DFT results

At the DD-PBE0 level, Ag on the Zn site (AgZn) in Mg₄Zn₃O₇ (No. 146) (1 out of 6) (remark: doubtful) shows a computed widest gap near the Fermi level of 2.367 eV.